Computed values

According to DFT-r2SCAN, a (011)-oriented surface of Ba2CaGe2N2 [#11] has a surface energy σ of 0.70 J m⁻².
At the DFT-r2SCAN level, the (110) surface of Sr5Ti5O13 [P-1] shows a surface energy σ of 1.10 J m⁻².